{"formula": "tetragonal IrNSbSr₂", "sg": "No. 123", "xc": "r2SCAN+rVV10", "L* (CIELAB colour)": 74, "CIELAB a* (+ red, − green)": 0.00, "CIELAB b*": 8, "colour coordinate C* (CIELAB)": 8}
{"formula": "orthorhombic Au₃Ca₄In", "sg": "No. 47", "xc": "r2SCAN", "L* (CIELAB colour)": 81, "CIELAB a* (+ red, − green)": 7, "CIELAB b*": 22, "colour coordinate C* (CIELAB)": 23}
{"formula": "hexagonal Ir₆Si₄Zr", "sg": "No. 187", "xc": "r2SCAN", "L* (CIELAB colour)": 76, "CIELAB a* (+ red, − green)": 2, "CIELAB b*": 3, "colour coordinate C* (CIELAB)": 3}
{"formula": "rhombohedral CoLa₆Ru", "sg": "No. 148", "xc": "r2SCAN", "L* (CIELAB colour)": 80, "CIELAB a* (+ red, − green)": 1, "CIELAB b*": 1, "colour coordinate C* (CIELAB)": 1}
{"formula": "monoclinic BiSb₂Sc₄Te", "sg": "No. 10", "xc": "r2SCAN+rVV10", "L* (CIELAB colour)": 70, "CIELAB a* (+ red, − green)": -1, "CIELAB b*": -1, "colour coordinate C* (CIELAB)": 1}
{"formula": "monoclinic Au₄Mg₂Zn", "sg": "No. 12", "xc": "r2SCAN", "L* (CIELAB colour)": 89, "CIELAB a* (+ red, − green)": 4, "CIELAB b*": 3, "colour coordinate C* (CIELAB)": 5}
{"formula": "tetragonal AlGa₂Nb₅", "sg": "No. 140", "xc": "r2SCAN", "L* (CIELAB colour)": 77, "CIELAB a* (+ red, − green)": 0.00, "CIELAB b*": 2, "colour coordinate C* (CIELAB)": 2}
{"formula": "tetragonal HfIn₂Ni₂Pd₂Zr", "sg": "No. 115", "xc": "r2SCAN", "L* (CIELAB colour)": 71, "CIELAB a* (+ red, − green)": 5, "CIELAB b*": 1, "colour coordinate C* (CIELAB)": 5}
{"formula": "Pd2AuBi2", "sg": "Immm", "xc": "r2SCAN", "L* (CIELAB colour)": 82, "CIELAB a* (+ red, − green)": 1, "CIELAB b*": 2, "colour coordinate C* (CIELAB)": 2}
{"formula": "tetragonal NiRh₂Sc₃", "sg": "No. 123", "xc": "r2SCAN", "L* (CIELAB colour)": 70, "CIELAB a* (+ red, − green)": 11, "CIELAB b*": 14, "colour coordinate C* (CIELAB)": 18}
{"formula": "cubic Co₄MgTa", "sg": "No. 216", "xc": "r2SCAN", "L* (CIELAB colour)": 79, "CIELAB a* (+ red, − green)": 2, "CIELAB b*": 0.00, "colour coordinate C* (CIELAB)": 2}
{"formula": "orthorhombic Ag₂Al₄La", "sg": "No. 65", "xc": "r2SCAN", "L* (CIELAB colour)": 84, "CIELAB a* (+ red, − green)": 2, "CIELAB b*": -1, "colour coordinate C* (CIELAB)": 3}
{"formula": "RhAu8", "sg": "I4/mmm", "xc": "r2SCAN", "L* (CIELAB colour)": 83, "CIELAB a* (+ red, − green)": 3, "CIELAB b*": 6, "colour coordinate C* (CIELAB)": 7}
{"formula": "Ca2Zn3Ga4Ge", "sg": "P-4m2", "xc": "r2SCAN", "L* (CIELAB colour)": 81, "CIELAB a* (+ red, − green)": 2, "CIELAB b*": -1, "colour coordinate C* (CIELAB)": 2}
{"formula": "tetragonal Hf₂N₂Rh", "sg": "No. 139", "xc": "r2SCAN", "L* (CIELAB colour)": 61, "CIELAB a* (+ red, − green)": 9, "CIELAB b*": 6, "colour coordinate C* (CIELAB)": 11}
{"formula": "RuZn2Al", "sg": "Immm", "xc": "r2SCAN", "L* (CIELAB colour)": 74, "CIELAB a* (+ red, − green)": 0.00, "CIELAB b*": 6, "colour coordinate C* (CIELAB)": 6}
{"formula": "tetragonal AlGePt₆", "sg": "No. 123", "xc": "r2SCAN", "L* (CIELAB colour)": 82, "CIELAB a* (+ red, − green)": 2, "CIELAB b*": -3, "colour coordinate C* (CIELAB)": 3}
{"formula": "rhombohedral PdSiSr₂", "sg": "No. 160", "xc": "r2SCAN+rVV10", "L* (CIELAB colour)": 76, "CIELAB a* (+ red, − green)": 11, "CIELAB b*": 8, "colour coordinate C* (CIELAB)": 13}
{"formula": "rhombohedral Hg₅SeTe₄", "sg": "No. 160", "xc": "r2SCAN+rVV10", "L* (CIELAB colour)": 68, "CIELAB a* (+ red, − green)": 1, "CIELAB b*": 7, "colour coordinate C* (CIELAB)": 7}
{"formula": "tetragonal Sc₃Th₅", "sg": "No. 123", "xc": "r2SCAN", "L* (CIELAB colour)": 89, "CIELAB a* (+ red, − green)": 0.00, "CIELAB b*": -2, "colour coordinate C* (CIELAB)": 2}
{"formula": "trigonal AlHf₂Ni₆", "sg": "No. 164", "xc": "r2SCAN", "L* (CIELAB colour)": 82, "CIELAB a* (+ red, − green)": -1, "CIELAB b*": 2, "colour coordinate C* (CIELAB)": 2}
{"formula": "orthorhombic Mg₅Pt₂Sr", "sg": "No. 71", "xc": "r2SCAN", "L* (CIELAB colour)": 86, "CIELAB a* (+ red, − green)": 1, "CIELAB b*": 5, "colour coordinate C* (CIELAB)": 5}
{"formula": "tetragonal Au₆CuPd", "sg": "No. 123", "xc": "r2SCAN", "L* (CIELAB colour)": 80, "CIELAB a* (+ red, − green)": 4, "CIELAB b*": 6, "colour coordinate C* (CIELAB)": 7}
{"formula": "orthorhombic Ge₃Ir₂La₃", "sg": "No. 63", "xc": "r2SCAN", "L* (CIELAB colour)": 74, "CIELAB a* (+ red, − green)": -1, "CIELAB b*": 0.00, "colour coordinate C* (CIELAB)": 1}